Calculated properties

Task: estimate the HSE06 result for PdNiP (P-62m).
Answer: computed Eg 0.0 eV

Q: What does r2SCAN give for V2Fe (P-3m1, trigonal)?
A: The volume is 12 Å³ per atom.

Q: What does LDA give for Ti6InSn2 (P-62m, hexagonal)?
A: The DOS within ~0.2 eV of EF is 0.787 states/eV per atom.

Task: estimate the PBEsol result for B3 beryllium sulfide (+2% uniaxial strain along [001]).
Answer: lowest Γ-point phonon frequency excluding acoustic modes (imaginary reported as negative) 570.3 cm-1

Q: What does PBEsol give for chalcopyrite silver gallium sulfide (+2.4% uniaxial strain along [110], other dimensions held)?
A: The energy relative to the unstrained structure is 4.210 meV atom⁻¹ and the uniaxial stress σ (positive in tension) is 2.633 GPa.

Q: What does PET-OMat-S (machine-learned potential) give for GeSi2 (I41/amd)?
A: The volume is 21 Å³ per atom.

Task: estimate the SevenNet-0 (machine-learned potential) result for Ca2Rh3Pt2B4 (Fmmm).
Answer: heat of formation -0.7 eV per atom

Task: estimate the PET-MAD-S 1.6 (machine-learned potential) result for AgHg2GaSe2S2 (Cm) (on the lattice of AgHg2InSe2S2).
Answer: lowest Γ-point phonon frequency excluding acoustic modes (imaginary reported as negative) 20.53 cm-1

Task: estimate the HSE06 result for LiCdSb (F-43m) (remark: doubtful: it includes the strain energy of another functional's geometry).
Answer: heat of formation -0.5 eV per atom

Task: estimate the r2SCAN result for Hf2TiPt9 (P-3m1, trigonal) (-2.25% biaxial strain in the (0001) plane) (remark: without LO-TO splitting).
Answer: top zone-centre optical mode 208 cm-1

Q: What does WC give for Ni3Zn3Ga (R-3m, rhombohedral) (remark: doubtful)?
A: The DOS within ~0.2 eV of EF is 0.345 states/eV per atom.

Task: estimate the PBEsol result for HfTi3O8 (Pm) (remark: without LO-TO splitting).
Answer: top zone-centre optical mode 991 cm-1

Q: What does r2SCAN give for MgHgTe2 (Pmn21, orthorhombic) (at 4 GPa) (remark: doubtful: two programs disagree under PBEsol)?
A: The computed Eg is 1.3 eV.

Q: What does MVS give for BaTeI (Immm)?
A: The computed direct band gap is 1.749 eV.

Q: What does PET-MAD-S 1.6 (machine-learned potential) give for TaRh (P2/m, monoclinic)?
A: The E − E(P4/mmm) is 16.17 meV atom⁻¹.

Task: estimate the r2SCAN+D3(BJ)-ATM result for orthorhombic barium indate (+2% biaxial strain in the (001) plane, other dimensions held).
Answer: direction-averaged optical dielectric constant 4.197 and long-wavelength index of refraction (isotropic average) 2.049

Task: estimate the PBEsol result for Ca4TeSeF4 (Cmmm, orthorhombic) (+1% biaxial strain in the (001) plane) (remark: without LO-TO splitting).
Answer: top zone-centre optical mode 371 cm-1

Q: What does MACE-MPA-0 (machine-learned potential) give for MgLa3Y2 (P4/mmm, tetragonal) (+0.75% uniaxial strain along [110])?
A: The energy relative to the unstrained structure is 0.179 meV atom⁻¹ and the uniaxial stress σ (positive in tension) is 0.227 GPa.

Q: What does MACE-MPA-0 (machine-learned potential) give for GeSi7 (P-43m, cubic) (+1.2% uniaxial strain along [111])?
A: The volume is 21 Å³ per atom.

Task: estimate the HSE06 result for Sc2SbTe (P4/mmm, tetragonal) (remark: doubtful: it includes the strain energy of another functional's geometry).
Answer: heat of formation -1.2 eV per atom

Task: estimate the r2SCAN+D3(BJ)-ATM result for Cs5CuSb2 (R-3m, rhombohedral).
Answer: effective mass of electrons 0.49 m0

Task: estimate the vdW-DF3-opt1 result for V6RhSi (Pm-3, cubic).
Answer: computed Eg 0.0 eV

Q: What does PBEsol give for BeLiVO4 (I-4, tetragonal)?
A: The lowest Γ-point phonon frequency excluding acoustic modes (imaginary reported as negative) is 216.9 cm-1, the direction-averaged optical dielectric constant is 3.562, the long-wavelength index of refraction (isotropic average) is 1.887 and the extraordinary minus ordinary refractive index is -0.018.

Q: What does r2SCAN give for CsAgTe (P-6m2)?
A: The direction-averaged hole mass mh (harmonic mean) is 0.272 m0.